Task: estimate the r2SCAN+U and HSE06 result for triclinic MgMo2O2(PO4)2 in P1, triclinic.
Answer: maximum polar-mode LO frequency ωLO 1209 cm-1

Task: estimate the r2SCAN and r2SCAN+rVV10 result for β-vanadium pentoxide.
Answer: maximum polar-mode LO frequency ωLO 1123 cm-1

Q: What does r²SCAN give for breyite (calcium metasilicate)?
A: The maximum polar-mode LO frequency ωLO is 1103 cm-1.

Task: estimate the r²SCAN result for triclinic Y4Zr3O12 in P1, triclinic.
Answer: maximum polar-mode LO frequency ωLO 718 cm-1